Simulation summary

amorphous In-Ga-Zn-O (In:Ga:Zn = 1:1:2), Ga atom (bonded to 4 O; 2.93 Å from the defect) at an O vacancy (charge +2; the missing O was bonded to 2 Ga and 1 Zn; nearest metals Zn at 1.9 Å, Ga at 2.2 Å, Zn at 2.5 Å, Zn at 2.6 Å and Ga at 2.9 Å); DFT (r2SCAN) (remark: not checked against measurements; a learned potential made the glass; includes a lasting rearrangement of the glass; without the cell's charged background, about 0.2 eV higher per unit of positive charge; with the core hole its sign may differ); initial-state Ga 1s core-level binding energy shift relative to the Ga average in the defect-free film -0.40 eV; initial-state Ga 1s core-level binding energy shift relative to the same atom in the defect-free structure 0.09 eV
H interstitial in 1:2:1 (In:Ga:Zn) amorphous In-Ga-Zn oxide, 171-atom cell, configuration 8; DFT (r2SCAN) (remark: a learned potential made the glass; not checked against measurements); mean energy over all O sites relative to the most stable form found, charge +1 1.08 eV; standard deviation of the O-site energies, all sites, +1 charge state 0.40 eV
low quartz (SiO2), F-F pair (F_i–F_i), charge -1, spin 1/2, about C1 symmetry, nucleus: F with 1 Si at 1.70 Å, part of the defect, 2.46 Å from the atom with the most spin; hybrid DFT (HSE06) (remark: this charge is never the stable one; HSE06, which gave the structure, may spread the hole too far; in a test radical the isotropic part was over 25% off the all-electron value); principal value of A(¹⁹F) with the smallest magnitude -9.29 MHz; middle-magnitude ¹⁹F HFC tensor principal component -25.9 MHz; principal value of A(¹⁹F) with the largest magnitude -28.8 MHz; core-polarization contribution to the isotropic ¹⁹F hyperfine constant 0.12 MHz
first intermediate (INT1) in the aqueous reaction of NH3 with Si(NHSiH3)2F-NHSiH3 (silicon nitride cluster model, Si-N scission), 3 further explicit waters, etchant at 1 mol/L, associative path; at this point: adduct; B3LYP-D4/C-PCM; Si-N bond distance (bond to the leaving group) 1.746 Å; Si–O bond distance (new bond) 1.792 Å; entering group–reaction centre–leaving group bond angle 94 °